Calculated properties

With r2SCAN, we obtain for an O atom (bonded to 3 Ga; 3.68 Å from the defect) at interstitial H (charge +1; as a hydroxyl; nearest metals Ga at 2.4 Å, Zn at 2.5 Å, Ga at 3.0 Å, Ga at 3.1 Å and Ga at 3.2 Å) in a-Ga-Zn-O (cation ratio Ga:Zn = 5:1) (remark: not checked against measurements; a learned potential made the glass; without the cell's charged background, about 0.2 eV higher per unit of positive charge; with the core hole its sign may differ) an initial-state O 1s binding-energy shift (relative to its element's mean in the defect-free film) of 0.24 eV and an initial-state O 1s binding-energy shift (relative to the same atom without the defect) of 0.03 eV.
Calculations on a single additional Nb atom in Ti3SiC2 (space group P63/mmc) (in a Ti site, the original Ti pushed off it) with r2SCAN yield a Bader charge of Nb of 1.41 e, a magnetic moment of Nb of 0.02 μB, a relaxation volume of 16.5 Å³, a shortest Nb-C distance of 2.15 Å and a shortest Nb-Si distance of 2.71 Å.
With G0W0@ωB97X-D3(BJ)//ωB97X-D3(BJ), we obtain for gaseous BFCl (name: chlorofluoroboron) (remark: not checked against measurements) a binding energy of occupied level 1 (counted from the highest, with levels of like energy grouped) of 9.7 eV, a binding energy of occupied level 2 (counted from the highest, with levels of like energy grouped) of 13.1 eV, a binding energy of occupied level 3 (counted from the highest, with levels of like energy grouped) of 13.2 eV, a binding energy of occupied level 4 (counted from the highest, with levels of like energy grouped) of 13.3 eV, a binding energy of occupied level 5 (counted from the highest, with levels of like energy grouped) of 15.8 eV and a binding energy of occupied level 6 (counted from the highest, with levels of like energy grouped) of 16.4 eV.
With HSE06 on r2SCAN+rVV10 geometries, we obtain for the antipolar Pbca phase of Hf0.5Zr0.5O2 with Ca and Ta substituted on 3.12% and 6.25% of the cation sites, respectively (cell and ions relaxed to zero stress, single Zr15Hf14Ta2CaO64 SQS cell) (remark: not checked against measurements) a computed band gap (counting any defect levels) of 5.31 eV.
With ωB97M-V/SMD//B3LYP-D4, we obtain for aqueous Mo-O scission with HF as the etching species (MoO2(OH)-OMoO2OH cluster for MoO3) (microsolvated by 2 extra waters, 1 mol/L etchant, metal binds the entering ligand first) (remark: this method missed its lab check; includes the metal's uptake of water; the metal may hold too few waters; forms with a further bridge, which can be much lower, were left out) a Gibbs energy of the reactant complex relative to the separated reactants (25 °C) of 6.7 kJ/mol, a Gibbs energy of the first transition state relative to the separated reactants (Mo-F forms and H transfer, 25 °C) of 26.9 kJ/mol, a Gibbs energy of the intermediate relative to the separated reactants (with the bond whole and a new group other than water on the metal, 25 °C) of -23.1 kJ/mol, a Gibbs energy of the second transition state relative to the separated reactants (Mo-O breaks and H transfer, 25 °C) of 22.5 kJ/mol and a Gibbs energy of the product complex relative to the separated reactants (25 °C) of 4.0 kJ/mol.
With PBEsol, we obtain for the band of the P-P stretch of PH2 bonded to P (one mode per cell) at the reacting site after the step PH3(g) + H* → PH2* + H2(g) (at a surface P atom; with one H on each dimer) on H-covered In0.5Ga0.5P(001)-2×2 (1.3 nm² cell) (remark: the product may have lower forms) a mean length of the stretching bonds of 2.193 Å.
With TASK on r2SCAN+rVV10 geometries, we obtain for a shorted capacitor of polar (Pca21) Hf0.5Zr0.5O2 (001) on Ti-ended TiN(111) and under Au(111) (8 cation planes thick, ordered alloy, rock-salt TiN and fcc Au strained to fit the film, abrupt single-domain model, polarization counted from cubic fluorite) (remark: not checked against measurements; an electrode reconstructed; such voltages were far off in lab checks, mostly with the wrong sign) a built-in voltage (top electron barrier minus bottom, at zero displacement field) of 2.21 V.
With r2SCAN, we obtain for a Zn atom (with a share of the trapped electrons; neighbours O at 1.90, 2.03 and 2.09 Å; nearest metal Zn at 2.43 Å; 2.95 Å from the defect) at interstitial H (charge -1; as a hydroxyl; nearest metals Zn at 2.5 Å, Zn at 2.5 Å, In at 2.7 Å, In at 2.9 Å and Zn at 3.0 Å) in a-In-Zn-O (cation ratio In:Zn = 1:2) (remark: a learned potential made the glass; it may ionize in a larger cell; metals trap two of the electrons, and in HSE06 such forms are almost never as stable as charge +1; includes a lasting rearrangement of the glass) a gain of s electrons in the atom's sphere (relative to the same atom without the defect) of 0.07.
With r2SCAN+rVV10, we obtain for a 4-atom Fe cluster on Ag(111) (lowest heaped or upright form) a shortest Fe-Fe distance within the cluster of 2.32 Å, a shortest distance to a surface Ag atom of 2.66 Å, a net Bader charge on the cluster of 0.72 e, a net Hirshfeld spin moment on the cluster of 13.0 μB and an adhesion energy against the free cluster frozen in this shape (positive if bound) of 4.97 eV.
With TASK, we obtain for an S vacancy with added 2 H near the interface of amorphous Al2O3 on monolayer MoS2 (1.5 Å into the monolayer MoS2 from interface 1) (remark: one site in one model; shallow levels aren't counted) a stable charge with the Fermi level at the VBM of monolayer MoS2 of 2 e and a stable charge with the Fermi level at the CBM of monolayer MoS2 of 0.00 e.
Calculations on Si nitride Si-N bond cleavage by H2F3⁻ (Si(NH2)(OH)2-NHSiH3 cluster, aqueous phase) (extra explicit waters: 3, etchant: 1 M, mechanism: associative) with r2SCAN-D4/SMD//B3LYP-D4 (remark: this method missed its lab check; the change with temperature is unreliable; probably overstates the barrier, as another protonated group would leave first; ωB97M-V's Si-N barriers are far below those from measured etch rates) yield a log10 of the Eyring rate per bond in s⁻¹ (80 °C, 1 mol/L of etchant) of 8.5.
With PBEsol ΔSCF on r2SCAN+rVV10 geometries, we obtain for a C atom (bonded to H and 3 F) of intact adsorbed CHF3 on clean (-111) face of ZrO2 in the monoclinic phase (coverage 0.75 × 10¹⁴ cm⁻²) (remark: its lab check passed, but had no case like this; less sure, as electrons probably drifted into a level that the hole pulls down) a core-level C 1s binding energy (from the vacuum level of the adsorbate-free surface, calibrated to one measured line) of 297.56 eV.
With PBEsol ΔSCF on r2SCAN+rVV10 geometries, we obtain for a surface Cu atom (bonded to 8 Cu, and to O of the adsorbate; 0.1 Å above the adsorbate-free surface's top heavy atom; one of 2 alike) beside intact adsorbed H2O2 on bare Cu(100) (coverage 0.99 per nm²) (remark: at best metastable, as a reacted form is lower) a core-level Cu 2p3/2 binding energy (from the Fermi level, calibrated to one measured line) of 932.40 eV and a core-level Cu 2p3/2 binding-energy shift (relative to the substrate's own line) of -0.41 eV.
Calculations on Sn on Ga's site next to a vacancy of As in zinc-blende GaAs (space group F-43m) (net spin 0 μB at charge +2 and 1 μB at charge +1) with DD-r2SCAN (remark: one charge is never the lowest (negative U); the carrier changes its orbital on the way; from an extrapolated curve; such barriers missed their lab check, and real ones can be far lower) yield a classical capture barrier from the configuration-coordinate curves (electron capture at charge +2) of 0.02 eV.
Calculations on the elementary step MoCl5* → MoCl4* + Cl* on B-covered Mo(321) with 16.2 preadsorbed B atoms per nm² (surface cell area 1.11 nm²) with r2SCAN+rVV10//rev-vdW-DF2 (remark: the same calculation in rev-vdW-DF2 missed its lab check on clean surfaces' barriers; it may split as it lands; the search may have missed a lower arrangement of the layer) yield an activation barrier from the adsorbed reactant of 0.19 eV.
With r2SCAN ΔSCF on r2SCAN+rVV10 geometries, we obtain for a C atom (in C5HF6O2; bonded to O and 2 C; one of 2 alike) of reacted hexafluoroacetylacetone (enol) (split into C5HF6O2 (on Hf) and H (on O)) on OH-terminated m-HfO2(-111) (terminal OH: 2.3 nm⁻², bridging OH: 2.3 nm⁻²) (coverage 0.76 × 10¹⁴ cm⁻²) (remark: not checked against measurements; other products may be lower; less sure, as electrons probably drifted into a level that the hole pulls down) a core-level C 1s binding-energy shift (relative to C bonded to O and 2 C in gaseous Hhfac, a mean over 2 such atoms) of -1.58 eV and a final-state (screening) part of the C 1s shift (relative to C bonded to O and 2 C in gaseous Hhfac, a mean over 2 such atoms) of -1.43 eV.
With RPBE on r2SCAN geometries, we obtain for a vanadium-on-aluminum substitution in OsAl (space group Pm-3m) (remark: not checked against measurements) a solution energy (against bulk V and bulk Al) of -0.38 eV.
With HSE06 on r2SCAN geometries, we obtain for a Ga atom (bonded to 4 O at 1.81 to 1.87 Å) (the 3rd highest in coupling of 3 such) in a-Ga-Zn-O (cation ratio Ga:Zn = 2:1) (undefected host, quenched structure no. 3) (remark: such values missed their lab check; a learned potential made the glass) a quadrupole coupling C_Q of ⁷¹Ga of -15.2 MHz.
Calculations on V_Al-N_i in Al5Mo (space group R-3c) (vacancy on the 12c Al site, in a hole beside the vacant site) with PBEsol (remark: not checked against measurements; probably only metastable against splitting into two defects) yield a formation energy relative to that of N's most stable site (extreme Al-rich limit, where a native defect costs no energy) of 1.64 eV, a formation energy relative to that of N's most stable site (extreme Mo-rich limit, where a native defect costs no energy) of 1.13 eV and a formation energy relative to that of N's most stable site (chemical potentials midway between their two extremes) of 1.38 eV.
Calculations on one Rh atom replacing one Al atom 5.8 Å under the Al-terminated (100) face of RuAl with rev-vdW-DF2 (remark: this method missed its lab check on pure metals) yield a substitution energy (Rh taken from solid Rh, Al returned to solid Al) of 2.19 eV.
With harmonic transition-state theory on optB88-vdW//rev-vdW-DF2, we obtain for the conversion of Ta(CH3O)4(NH2)* to Ta(CH3OH)(CH3O)3(NH)* on N-terminated ε-TaN(10-11) (remark: the same calculation in rev-vdW-DF2 missed its lab check on barriers) a log10 of the backward rate constant in s⁻¹ (300 °C) of 6.9.
With HSE06-D3(BJ)//r2SCAN+rVV10 with a ωB97M-V cluster correction, we obtain for the reaction O-H* + ZrBr4 → O-ZrBr3* + HBr (first ligand exchange) on α-cristobalite SiO2(101) with 4.9 single silanols per nm² (1.63 nm² cell) (remark: r2SCAN+rVV10 missed its lab check on barriers) an activation barrier (from the adsorbed state) of 0.83 eV, a transition-state energy (relative to the separated reactants) of -0.50 eV, a reverse barrier (from an intermediate) of 0.69 eV and an overall barrier (largest rise from any state to a later one, desorption included) of 0.83 eV.
Calculations on an O atom (bonded to 3 In and 1 Zn; to 4 In and 1 Zn without the defect; 2.87 Å from the defect) at an O vacancy holding one H (charge -1; as H on metal; the missing O was bonded to 4 In; nearest metals In at 1.6 Å, In at 2.0 Å, In at 2.3 Å, In at 2.7 Å and In at 3.8 Å) in amorphous 4:1:1 indium-gallium-zinc oxide with r2SCAN (remark: not checked against measurements; a learned potential made the glass; it may ionize in a larger cell; metals trap two of the electrons, and in HSE06 such forms are almost never as stable as charge +1; without the cell's charged background, about 0.2 eV higher per unit of positive charge; with the core hole its sign may differ) yield an initial-state O 1s binding-energy shift (relative to its element's mean in the defect-free film) of 0.14 eV and an initial-state O 1s binding-energy shift (relative to the same atom without the defect) of -0.11 eV.
With HSE06 on r2SCAN geometries, we obtain for a Zn atom (bonded to 4 O at 1.87 to 2.09 Å) in amorphous 1:1:2 indium-gallium-zinc oxide (undefected host, quenched structure no. 7) (remark: such values missed their lab check; a learned potential made the glass) a quadrupole coupling C_Q of ⁶⁷Zn of -23.1 MHz.